Computed values

Within transition-state theory on ωB97M-V//r²SCAN+rVV10, the reaction O-H* + Hf(NMe2)4 → O-Hf(NMe2)3* + HNMe2 (Hf(NMe2)4 = tetrakis(dimethylamido)hafnium) at a full inhibitor layer of pyrrole (bound by pyrrole + OH* → C4H4N* + H2O; 3.3 per nm²), less one molecule per cell, on a-HfO₂ (6.7 OH/nm²) (1.19 nm² cell, gas at 10 Pa) (remark: not checked against measurements; one patch of a glass that a learned potential made; the top may be a constrained point on the way into the layer; with estimated vibrations) is found to have a log10 of the net rate per site in s⁻¹, ignoring competing reactions (250 °C) of 3.5 and a log10 of the net rate per site in s⁻¹, ignoring competing reactions (350 °C) of 2.0.